First-principles data

| formula | system | functional | remark | Zr 3d5/2 BE shift from the substrate signal [eV] | initial-state contribution to the substrate-referenced zirconium 3d5/2 binding-energy shift [eV] | Zr 3d5/2 final-state shift vs. the substrate line [eV] |
|---|---|---|---|---|---|---|
| bare (-111) surface of monoclinic ZrO2 | surface Zr atom (bonded to 6 O, and to Cl of the adsorbate; 1.3 Å below the adsorbate-free surface's top heavy atom; one of 3 alike) beside reacted SOCl2 (split into ClOS (on O and Zr) and Cl (on Zr)), adsorption density 0.75 nm⁻² | r2SCAN ΔSCF on r2SCAN+rVV10 geometries | its lab check passed, but had no case like this; other products may be lower; less sure for a transition metal in a compound | 0.07 | 0.06 | 0.01 |